DFT results

When La2C2P4ClF in Pm is calculated with PET-MAD-S 1.6 (machine-learned potential), the E_form is -0.96 eV per atom.
We ran N12 on AuInAg2 in P4/mmm and found that its E_form is -0.03 eV per atom.
We ran BEEF-vdW on tetragonal TaNi6Sn in P4/mmm, #123 and found that its E_form is -0.27 eV per atom.
When monoclinic BiSbSSe2 in Cm, #8 is calculated with rVV10, the E_form is -0.36 eV per atom.
When tetragonal Sr2Zn2OSe2F2 in I4/mmm, #139 is calculated with LDA (remark: doubtful: it includes the strain energy of another functional's geometry), the E_form is -2.30 eV per atom.
When YMoN3 in Cmcm is calculated with mBEEF, the E_form is -1.07 eV per atom.
When hexagonal RbTlS2 in P-6m2, #187 is calculated with PET-OMat-S (machine-learned potential), the E_form is -0.60 eV per atom.
We ran LDA on Ca2ZnO3 in P-3m1 and found that its E_form is -2.79 eV per atom.
We ran N12 on monoclinic Li2HgSiS3Se in Cm, #8 (remark: doubtful: it includes the strain energy of another functional's geometry) and found that its E_form is -0.76 eV per atom.
We ran PET-OMat-S (machine-learned potential) on Cu2InAlSe4 in I-4 and found that its E_form is -0.53 eV per atom.
We ran PBEsol on CuAl2-type AgIn2 and found that its E_form is -0.06 eV per atom.
When tetragonal Ti2HfZn3 in P4/mmm, #123 is calculated with AM05 (remark: doubtful: it includes the strain energy of another functional's geometry), the E_form is -0.20 eV per atom.
When rhombohedral ordered AlP0.6As0.4 in R3m, #160 is calculated with LDA (remark: doubtful: it includes the strain energy of another functional's geometry), the E_form is -0.54 eV per atom.
When TiIrRhIn in I-4m2 is calculated with PET-OMAD-S (machine-learned potential), the E_form is -0.62 eV per atom.
We ran PBEsol on monoclinic Sc2InN3 in C2/m, #12 and found that its E_form is -1.29 eV per atom.
We ran PBEsol on monoclinic Li5VO5 in C2/m, #12 and found that its E_form is -2.17 eV per atom.